We ran DFT (r2SCAN) on Hf6ON (space group R-3) and found that its elongation of the equilibrium shape is 1, its flatness of the equilibrium shape is 1, its mean surface energy of the equilibrium shape is 2.08 J/m², its formation energy of a 5 nm particle is -0.973 eV per atom and its sphericity of the equilibrium shape is 0.95.
When Mo₃Rh₄ (space group Immm) is calculated with DFT (r2SCAN), the elongation of the equilibrium shape is 1.03, the flatness of the equilibrium shape is 1.05, the mean surface energy of the equilibrium shape is 2.61 J/m², the formation energy of a 5 nm particle is 0.125 eV per atom and the sphericity of the equilibrium shape is 0.94.
We ran DFT (r2SCAN) on PdPt₈ (space group I4/mmm) and found that its elongation of the equilibrium shape is 1, its flatness of the equilibrium shape is 1.02, its share of the equilibrium shape on its main form of face is 50 %, its mean surface energy of the equilibrium shape is 1.78 J/m², its formation energy of a 5 nm particle is 0.208 eV per atom and its sphericity of the equilibrium shape is 0.94.
When LaBO3 (space group Pnma) is calculated with r2SCAN+rVV10, the elongation of the equilibrium shape is 1.03, the flatness of the equilibrium shape is 1.24, the share of the equilibrium shape on its main form of face is 30 %, the mean surface energy of the equilibrium shape is 1.081 J/m², the formation energy of a 5 nm particle is -3.282 eV per atom and the sphericity of the equilibrium shape is 0.92.
We ran r2SCAN+rVV10 on Cu₅Sn₂Te₇ (space group C2) and found that its elongation of the equilibrium shape is 1.03, its flatness of the equilibrium shape is 1, its share of the equilibrium shape on its main form of face is 24 %, its mean surface energy of the equilibrium shape is 0.531 J/m², its formation energy of a 5 nm particle is -0.044 eV per atom and its sphericity of the equilibrium shape is 0.95.
We ran DFT (r2SCAN) on B19 WIr and found that its elongation of the equilibrium shape is 1.03, its flatness of the equilibrium shape is 1.06, its share of the equilibrium shape on its main form of face is 21.8 %, its mean surface energy of the equilibrium shape is 3.06 J/m², its formation energy of a 5 nm particle is 0.061 eV per atom and its sphericity of the equilibrium shape is 0.94.
When Tl₄ZrS₄ (space group P-1) is calculated with r2SCAN+rVV10, the elongation of the equilibrium shape is 1.338, the flatness of the equilibrium shape is 1.07, the share of the equilibrium shape on its main form of face is 27 %, the mean surface energy of the equilibrium shape is 0.35 J/m², the formation energy of a 5 nm particle is -0.872 eV per atom and the sphericity of the equilibrium shape is 0.90.
When CsYCdSe₃ (space group Cmcm) is calculated with r2SCAN+rVV10, the elongation of the equilibrium shape is 1.11, the flatness of the equilibrium shape is 1.368, the share of the equilibrium shape on its main form of face is 39 %, the mean surface energy of the equilibrium shape is 0.46 J/m², the formation energy of a 5 nm particle is -1.492 eV per atom and the sphericity of the equilibrium shape is 0.88.
When MoB (space group I41/amd) is calculated with DFT (r2SCAN), the elongation of the equilibrium shape is 1.03, the flatness of the equilibrium shape is 1, the mean surface energy of the equilibrium shape is 2.88 J/m², the formation energy of a 5 nm particle is -0.286 eV per atom and the sphericity of the equilibrium shape is 0.93.
We ran DFT (r2SCAN) on alpha-barium pentafluoroaluminate and found that its elongation of the equilibrium shape is 1.09, its flatness of the equilibrium shape is 1.05, its share of the equilibrium shape on its main form of face is 58 %, its mean surface energy of the equilibrium shape is 0.424 J/m², its formation energy of a 5 nm particle is -4.017 eV per atom and its sphericity of the equilibrium shape is 0.83.
When Fe₄Ni (space group Fmmm) is calculated with DFT (r2SCAN), the elongation of the equilibrium shape is 1.006, the flatness of the equilibrium shape is 1, the share of the equilibrium shape on its main form of face is 24 %, the mean surface energy of the equilibrium shape is 2.47 J/m², the formation energy of a 5 nm particle is 0.199 eV per atom and the sphericity of the equilibrium shape is 0.97.
We ran r2SCAN+rVV10 on LiPtSb2 (space group P-3m1) and found that its elongation of the equilibrium shape is 1, its flatness of the equilibrium shape is 1.34, its share of the equilibrium shape on its main form of face is 21 %, its mean surface energy of the equilibrium shape is 0.86 J/m², its formation energy of a 5 nm particle is -0.421 eV per atom and its sphericity of the equilibrium shape is 0.95.
When In2Ge2O7 (space group Fd-3m) is calculated with DFT (r2SCAN), the elongation of the equilibrium shape is 1, the flatness of the equilibrium shape is 1, the mean surface energy of the equilibrium shape is 1.315 J/m² and the formation energy of a 5 nm particle is -1.727 eV per atom.
When manganese metasilicate clinopyroxene is calculated with r2SCAN+U, the elongation of the equilibrium shape is 1.248, the flatness of the equilibrium shape is 1.22, the share of the equilibrium shape on its main form of face is 54 %, the mean surface energy of the equilibrium shape is 0.95 J/m², the formation energy of a 5 nm particle is -2.612 eV per atom and the sphericity of the equilibrium shape is 0.87.
When AlIrO4 (space group Cmmm) is calculated with DFT (r2SCAN), the elongation of the equilibrium shape is 1.01, the flatness of the equilibrium shape is 1.88, the share of the equilibrium shape on its main form of face is 41 %, the mean surface energy of the equilibrium shape is 1.453 J/m² and the formation energy of a 5 nm particle is -1.711 eV per atom.
We ran r2SCAN+U on cryolite-type sodium hexafluorochromate(III) and found that its elongation of the equilibrium shape is 1, its flatness of the equilibrium shape is 1.023, its share of the equilibrium shape on its main form of face is 23 %, its mean surface energy of the equilibrium shape is 0.57 J/m², its formation energy of a 5 nm particle is -3.029 eV per atom and its sphericity of the equilibrium shape is 0.94.
When δ-chromium is calculated with DFT (r2SCAN), the elongation of the equilibrium shape is 1, the flatness of the equilibrium shape is 1, the mean surface energy of the equilibrium shape is 3.74 J/m², the formation energy of a 5 nm particle is 0.681 eV per atom and the sphericity of the equilibrium shape is 0.98. Experiment gives Cr (bcc, Im-3m) a mean surface energy of 2.2 J/m².
We ran DFT (r2SCAN) on NiVTe2 (space group Pmna) and found that its elongation of the equilibrium shape is 1.19 and its share of the equilibrium shape on its main form of face is 86.8 %.
We ran DFT (r2SCAN) on Zr₅Ge₄ (space group P4₁2₁2) and found that its elongation of the equilibrium shape is 1.07, its flatness of the equilibrium shape is 1, its share of the equilibrium shape on its main form of face is 40 %, its mean surface energy of the equilibrium shape is 1.715 J/m², its formation energy of a 5 nm particle is -0.663 eV per atom and its sphericity of the equilibrium shape is 0.96.
We ran DFT (r2SCAN) on Ti₆AuGa (space group Pm-3) and found that its elongation of the equilibrium shape is 1, its flatness of the equilibrium shape is 1, its mean surface energy of the equilibrium shape is 2.04 J/m², its formation energy of a 5 nm particle is -0.112 eV per atom and its sphericity of the equilibrium shape is 0.98.
When TiNi2Cu (space group Pmmn) is calculated with DFT (r2SCAN), the elongation of the equilibrium shape is 1.06, the flatness of the equilibrium shape is 1.01, the mean surface energy of the equilibrium shape is 2.287 J/m², the formation energy of a 5 nm particle is -0.114 eV per atom and the sphericity of the equilibrium shape is 0.96.
We ran DFT (r2SCAN) on TaMo3B2C2 (space group Amm2) and found that its elongation of the equilibrium shape is 1, its flatness of the equilibrium shape is 1.008, its mean surface energy of the equilibrium shape is 2.11 J/m² and its formation energy of a 5 nm particle is -0.266 eV per atom.
When AlZr3N2 (space group P63/mmc) is calculated with DFT (r2SCAN), the elongation of the equilibrium shape is 1.33, the flatness of the equilibrium shape is 1, the share of the equilibrium shape on its main form of face is 46 %, the mean surface energy of the equilibrium shape is 1.83 J/m², the formation energy of a 5 nm particle is -1.228 eV per atom and the sphericity of the equilibrium shape is 0.93.
When GaCr(BO₃)₂ (space group R-3) is calculated with DFT (r2SCAN), the elongation of the equilibrium shape is 1, the flatness of the equilibrium shape is 1.34, the share of the equilibrium shape on its main form of face is 72 %, the mean surface energy of the equilibrium shape is 1.138 J/m², the formation energy of a 5 nm particle is -2.350 eV per atom and the sphericity of the equilibrium shape is 0.89.
We ran DFT (r2SCAN) on Ni₃Pt₂Sn₄ (space group P3m1) and found that its elongation of the equilibrium shape is 1.13, its flatness of the equilibrium shape is 1, its share of the equilibrium shape on its main form of face is 34 %, its mean surface energy of the equilibrium shape is 1.229 J/m², its formation energy of a 5 nm particle is -0.182 eV per atom and its sphericity of the equilibrium shape is 0.95.
We ran DFT (r2SCAN) on MgZr₄N₅ (space group I4/m) and found that its elongation of the equilibrium shape is 1.01, its flatness of the equilibrium shape is 1, its mean surface energy of the equilibrium shape is 1.554 J/m², its formation energy of a 5 nm particle is -1.658 eV per atom and its sphericity of the equilibrium shape is 0.81.
When Zr₃Ta₃N (space group Fd-3m) is calculated with DFT (r2SCAN), the elongation of the equilibrium shape is 1, the flatness of the equilibrium shape is 1, the share of the equilibrium shape on its main form of face is 47 %, the mean surface energy of the equilibrium shape is 1.974 J/m², the formation energy of a 5 nm particle is -0.235 eV per atom and the sphericity of the equilibrium shape is 0.96.
When Ti₃GaC₂ MAX phase is calculated with DFT (r2SCAN), the elongation of the equilibrium shape is 1.14, the flatness of the equilibrium shape is 1, the share of the equilibrium shape on its main form of face is 44 %, the mean surface energy of the equilibrium shape is 2.272 J/m², the formation energy of a 5 nm particle is -0.693 eV per atom and the sphericity of the equilibrium shape is 0.91.
We ran DFT (r2SCAN) on CaRe₂O₈ (calcium perrhenate) (space group P-3m1) and found that its elongation of the equilibrium shape is 1, its flatness of the equilibrium shape is 2.92, its share of the equilibrium shape on its main form of face is 56 %, its mean surface energy of the equilibrium shape is 0.17 J/m², its formation energy of a 5 nm particle is -2.131 eV per atom and its share of the equilibrium shape on {0001} is 56.5 %.
We ran DFT (r2SCAN) on FeN₂ (iron dinitride) (space group Pnnm) and found that its elongation of the equilibrium shape is 1.34, its flatness of the equilibrium shape is 1.17, its share of the equilibrium shape on its main form of face is 60 %, its mean surface energy of the equilibrium shape is 0.91 J/m², its formation energy of a 5 nm particle is 0.233 eV per atom and its sphericity of the equilibrium shape is 0.79.
When KRh₂As₂ (space group I4/mmm) is calculated with DFT (r2SCAN), the elongation of the equilibrium shape is 1, the flatness of the equilibrium shape is 2.45, the share of the equilibrium shape on its main form of face is 42.1 %, the mean surface energy of the equilibrium shape is 0.64 J/m², the formation energy of a 5 nm particle is -0.592 eV per atom and the sphericity of the equilibrium shape is 0.83.
When LaLuO2 (space group R-3m) is calculated with r2SCAN+rVV10, the elongation of the equilibrium shape is 1.02, the flatness of the equilibrium shape is 1, the share of the equilibrium shape on its main form of face is 50 %, the mean surface energy of the equilibrium shape is 1.34 J/m², the formation energy of a 5 nm particle is -3.038 eV per atom and the sphericity of the equilibrium shape is 0.92.